DFT results

carbon (C), substitutional oxygen (O_C) in a sheet, 1 out of 32; GGA-PBEsol; lattice parameter along the a axis: 2.460 Å; thickness t measured between outermost atomic centres: 0.000 Å; average of the 3 shortest interatomic distances from the doping site: 1.478 Å; change in the in-plane area per atom: -0.068 %
trigonal TiSi2TaC4 (P3m1, no. 156), phosphorus-on-silicon substitution (P_Si) (site 1 of 2), 12.5% P doping; GGA-PBE; lattice parameter along the a axis: 3.191 Å; lattice constant c: 10.99 Å; average of the 4 shortest interatomic distances from the doping site: 1.859 Å; ΔV_atom/V_atom: -0.484 %
trigonal TaWS3Se (P3m1, no. 156); r²SCAN+D3(BJ); lattice parameter along the a axis: 3.277 Å; lattice constant c: 24.90 Å
rhombohedral Mg2Zn5O7 (R3m, no. 160); GGA-PBEsol; lattice parameter along the a axis: 3.225 Å; lattice constant c: 55.01 Å
trigonal VSiC2 (P3m1, no. 156), phosphorus-on-carbon substitution (P_C) (next to 1 Si and 3 V), 25% P doping; GGA-PBE; lattice parameter along the a axis: 3.130 Å; lattice constant c: 5.785 Å; average of the 4 shortest interatomic distances from the doping site: 2.326 Å; ΔV_atom/V_atom: 10.16 %
Zr3TiC4 (Pm-3m); r²SCAN; lattice parameter along the a axis: 4.635 Å
monoclinic InGaAl2O6 (Cm, no. 8); GGA-PBE; lattice parameter along the a axis: 12.51 Å; cell length b: 3.102 Å; lattice constant c: 5.902 Å
orthorhombic Ti2GaSi (Pmc2_1, no. 26); GGA-PBE; lattice parameter along the a axis: 3.685 Å; cell length b: 5.122 Å; lattice constant c: 6.725 Å; mass per unit volume: 5.063 g/cc; mean NN distance: 2.542 Å; shortest nearest-neighbor distance: 2.488 Å
K2PtCl6-type rubidium hexachlorotitanate; GGA-PBE; lattice parameter along the a axis: 10.25 Å; mass per unit volume: 2.661 g/cc; mean NN distance: 2.644 Å; shortest nearest-neighbor distance: 2.362 Å [measured: a = 9.94 Å (K2PtCl6 type (J1_1)), density 2.92 g/cm³ (298 K)]
rock-salt lead(II) telluride (Fm-3m, no. 225), bismuth-on-tellurium substitution (Bi_Te), 1 out of 16; GGA-PBEsol; lattice parameter along the a axis: 6.436 Å; average of the 6 shortest interatomic distances from the doping site: 3.198 Å; ΔV_atom/V_atom: -0.408 %
monoclinic In3PAsSb (Cm, no. 8); GGA-PBEsol; lattice parameter along the a axis: 14.45 Å; cell length b: 4.354 Å; lattice constant c: 6.157 Å; mass per unit volume: 5.420 g/cc; mean NN distance: 2.611 Å; lattice angle β of the conventional cell: 115.2 degrees
tetragonal GaAlP2 (P-4m2, no. 115), cadmium-on-gallium substitution (Cd_Ga), 1 out of 8; GGA-PBE; lattice parameter along the a axis: 3.912 Å; lattice constant c: 5.526 Å; average of the 4 shortest interatomic distances from the doping site: 2.536 Å; ΔV_atom/V_atom: 1.285 %